trigonal AgF₆LiRb (No. 163) by r²SCAN -> formation energy -2.0 eV/atom
tetragonal AgTa₄ (No. 87) by SevenNet-l3i5 (machine-learned potential) (remark: doubtful: it relaxed to a cell whose proportions differ from the given one's by over 8%) -> formation energy 0.2 eV/atom
GaAlB2As4 (P1) by PET-OMat-S (machine-learned potential) -> formation energy 0.0 eV/atom
tetragonal Fe₅MnPt₄ (No. 123) by PBEsol -> formation energy -0.1 eV/atom